Computed values

According to transition-state theory on ωB97M-V//r2SCAN+rVV10, the reaction O-H* + Ru(EtCp)2 → O-Ru(EtCp)* + EtCpH (Ru(EtCp)2 = bis(ethylcyclopentadienyl)ruthenium) at a full inhibitor layer of dichlorodimethylsilane (bound by SiMe2Cl2 + H* → SiC2H6Cl* + HCl; 2.8 per nm²) on OH-terminated amorphous SiO$_{2}$ (4.1 OH nm⁻²) (supercell area 1.45 nm², p$_{gas}$ = 10 Pa) (remark: not checked against measurements; one patch of a glass that a learned potential made; the slab has a lower form; with estimated vibrations) has a lg(r$_{net}$ / s⁻¹) per site, competing pathways excluded, T = 150 °C of -25.0, a lg(r$_{net}$ / s⁻¹) per site, competing pathways excluded, T = 250 °C of -20.9 and a lg(r$_{net}$ / s⁻¹) per site, competing pathways excluded, T = 350 °C of -18.0.